Calculated properties

According to r2SCAN, Pd2AgSi [#63] has an enthalpy of formation of -0.42 eV per atom. At the r2SCAN+U level, Cs2KCoF6 [Fm-3m] shows an enthalpy of formation of -2.78 eV per atom.